When Rb2ScInBr6 [R-3] is calculated with DD-RSH-CAM+SOC, the theoretical E_g is 4.56 eV.
When Sr9PN5 [Cm] is calculated with HSE, the theoretical E_g is 1.09 eV.
When tetragonal Ca4AsSe2Cl [I4/mmm] is calculated with PBE0, the theoretical E_g is 2.99 eV.
We ran LDA (VWN) on tetragonal Ta3W2Mo [P4/mmm] and found that its theoretical E_g is 0.00 eV.
When hexagonal TiSiO4 (titanium orthosilicate) [P6_3mc] is calculated with evGW0@r2SCAN, the theoretical E_g is 7.45 eV.
We ran HISS+SOC on tetragonal Ba3CaMg2 [P4/mmm] and found that its theoretical E_g is 0.00 eV.
When ZrNbMoN3 [P-3m1] is calculated with HSE, the theoretical E_g is 0.00 eV.
When trigonal TiHf3SSe7 [P3m1] is calculated with PBEsol+DMFT, the theoretical E_g is 0.00 eV.
We ran WC on matlockite-type SrFI and found that its theoretical E_g is 4.21 eV.
We ran r2SCAN+SOC on PtAuAgIn [P42/mmc] and found that its theoretical E_g is 0.00 eV.
When Pb5SnS5Te [P3m1] (-3% biaxial strain in the (11-20) plane, other dimensions held) is calculated with M06-SX, the theoretical E_g is 0.00 eV.
When trigonal NaPbTlBr6 [P312] is calculated with HSE, the theoretical E_g is 1.98 eV.
When monoclinic MgCdVO4 [Cm] is calculated with HSE, the theoretical E_g is 3.12 eV.
We ran HSEsol on rhombohedral CaAgSeCl [R-3m] and found that its theoretical E_g is 2.48 eV.
When orthorhombic Ta3WCo2 [Fmm2] (+1.5% biaxial strain in the (001) plane) is calculated with optB86b-vdW, the theoretical E_g is 0.00 eV.
When Bi3SbTe4S2 [Pm] is calculated with HSE06+D3(BJ), the theoretical E_g is 0.39 eV.